r2SCAN+SOC gives electrons in Rb3CuO2 (P21/c) a Seebeck coefficient at 600 K (doping 1e+21 per cm³) of -43 μV/K.
r2SCAN+SOC gives α-V2O5 (Pmmn) a undoped Seebeck coefficient (900 K) of 243 μV/K.
r²SCAN predicts that Cs2AlTe3O12 (R-3m, #166) has a spin wave stiffness of 543 meV Å² and an exchange stiffness of 0.85 pJ/m.
r²SCAN predicts that Sr2Mg3Au6 (R-3c, #167) has a field gradient Vzz (Au) of 12.8 ×10²¹ V/m², a field gradient's asymmetry (Au) of 0.46, a quadrupole coupling size (Au) of 169 MHz and a highest NQR line (Au) of 87.5 MHz.
r²SCAN gives a random substitutional alloy of Al0.733Co0.267P (F-43m, #216) a mixing energy of 115.7 meV/atom, an interaction parameter of 1.184 eV per shared site, a net spin moment of 0.13 μB/atom and a volume above Vegard's law of 1.8 %.
r²SCAN gives the LuB2–β-Ga2O3 (100) interface an interface energy of -3.32 J/m².
r²SCAN gives Cr4AuGaC2 (P-6m2) a field gradient Vzz (Au) of -18.9 ×10²¹ V/m², a field gradient's asymmetry (Au) of 0.00, a quadrupole coupling size (Au) of 250 MHz and a highest NQR line (Au) of 125 MHz.
r²SCAN gives SrZnB2O5 (C2) a rms displacement at 298 K (Sr, a) of 0.091 Å, a rms displacement at 298 K (Sr, b) of 0.117 Å, a rms displacement at 298 K (Sr, c) of 0.092 Å, a rms displacement at 298 K (Zn, a) of 0.086 Å, a rms displacement at 298 K (Zn, b) of 0.084 Å and a rms displacement at 298 K (Zn, c) of 0.150 Å.
r²SCAN predicts that Sr8Au2Sn (C2/m, #12) has a field gradient Vzz (Au) of -10.3 ×10²¹ V/m², a field gradient's asymmetry (Au) of 0.44, a quadrupole coupling size (Au) of 136 MHz and a highest NQR line (Au) of 70.1 MHz.
HSE06+SOC gives Ge3As2Se6 (R-3m) a undoped Seebeck coefficient (300 K) of 17 μV/K.
r2SCAN with HSE06 band edges predicts that Zn-site Gd in Zn2SnSiP4 (I-4, #82) (on the 2c site with fractional coordinates (0, 0.5, 0.25)) has a unpaired electrons outside 4f shells (charge +1) of 0.00, a unpaired electrons outside 4f shells (charge 0) of 1 and a unpaired electrons outside 4f shells (charge -1) of 0.00.
r2SCAN with HSE06 band edges gives As-site Cr in AuAsO4 (C2/c, #15) (chemical potentials set by the host's decomposition products) a formation energy with Fermi level at valence band top (charge +1) of -0.51 eV and a formation energy with Fermi level at valence band top (charge 0) of 0.82 eV.
r2SCAN+SOC gives Ca2VO3 (P-3m1, #164) an orbital moments (spins along [0.03 0.06 1], V) of -0.026 μB and an orbital moments (spins along [0.50 1 −0.01], V) of -0.022 μB.
HSE06+SOC gives mobile electrons in Sr4BiAsO (I4mm, #107) a Seebeck coefficient at 300 K (doping 1e+18 per cm³) of -346 μV/K, a Seebeck coefficient at 300 K (doping 1e+19 per cm³) of -164 μV/K and a Seebeck coefficient at 300 K (doping 1e+20 per cm³) of -55 μV/K.
r²SCAN gives La2Rh3AuGe4 (P-4m2, #115) a field gradient Vzz (Au) of 5.98 ×10²¹ V/m² and a field gradient's asymmetry (Au) of 0.00.
r2SCAN with hybrid band edges gives a-Ti0.9Al0.1O1.95 on a monolayer MoS2 substrate (remark: a learned potential made the glass; this method failed its lab check) an electron barrier of 0.434 eV.
r²SCAN predicts that SrCa2AuN (P4/mmm, #123) has a field gradient Vzz (Au) of -14.1 ×10²¹ V/m², a field gradient's asymmetry (Au) of 0.00, a quadrupole coupling size (Au) of 186 MHz and a highest NQR line (Au) of 93.1 MHz.
r²SCAN predicts that TlOs(SO4)2 (C2/m, #12) has a field gradient's asymmetry (S) of 0.19.
r²SCAN predicts that BaBiF6 (P42/mcm, #132) has an energy of formation of -2.94 eV per atom.
r²SCAN gives the 197Au Mössbauer spectrum of CuAuO2 (C2/m) a quadrupole splitting (Au) of -2.97 mm/s, a field gradient Vzz (Au) of -27.5 ×10²¹ V/m² and a field gradient's asymmetry (Au) of 0.35.
r²SCAN gives BaIr4In2Sn4 (I-42m, #121) a field gradient Vzz (Ir) of -10.7 ×10²¹ V/m² and a field gradient's asymmetry (Ir) of 0.38.
r²SCAN predicts that the 193Ir Mössbauer parameters of TaNiIrZn (F-43m, #216) has a quadrupole splitting (Ir) of 0.15 mm/s, a field gradient Vzz (Ir) of 0.98 ×10²¹ V/m² and a field gradient's asymmetry (Ir) of 0.00.
r2SCAN+SOC gives SrFe12O19 (strontium ferrite) (P63/mmc, #194) a magnetic anisotropy constant of 0.28 MJ/m³, a magnetic anisotropy energy of 0.051 meV per magnetic atom, a magnetic anisotropy field of 1.1 T, a magnetic hardness parameter of 0.89 and a bound on the energy product of 90 kJ/m³. Experiment gives it a magnetic anisotropy constant of 0.35 MJ/m³ (hexagonal).
HSE06+SOC predicts that mobile electrons in antiperovskite Sc3PbB has a Seebeck coefficient at 900 K (doping 1e+18 per cm³) of 30 μV/K, a Seebeck coefficient at 900 K (doping 1e+19 per cm³) of 29 μV/K, a Seebeck coefficient at 900 K (doping 1e+20 per cm³) of 21 μV/K and a Seebeck coefficient at 900 K (doping 1e+21 per cm³) of -47 μV/K.